Computed values

When a Zn atom (bonded to 4 O; 3.82 Å from the defect) (the lower in coupling of 2 such) at an O vacancy holding two H (charge 0; as two H on metals; the missing O was bonded to 2 In, 1 Ga and 1 Zn; nearest metals Ga at 1.7 Å, Zn at 2.0 Å, In at 2.2 Å, In at 2.6 Å and Zn at 3.3 Å) in a-InGaZnO4 obtained at a quenching rate of 3 K ps⁻¹ is calculated with HSE06 on r²SCAN geometries (remark: such values missed their lab check; a learned potential made the glass), the C_Q(⁶⁷Zn) is -16.9 MHz.